DFT (r2SCAN) run on amorphous InGaZnO4, In atom (bonded to 6 O; 3.79 Å from the defect) at interstitial H (charge +1; as a hydroxyl; nearest metals In at 2.4 Å, In at 2.6 Å, Ga at 2.9 Å, In at 3.0 Å and Ga at 3.1 Å) (remark: such values missed their lab check, which had only other elements; a learned potential made the glass) finished: quadrupole coupling constant C_Q of ¹¹⁵In = -63 MHz, asymmetry parameter η of the electric field gradient tensor = 0.86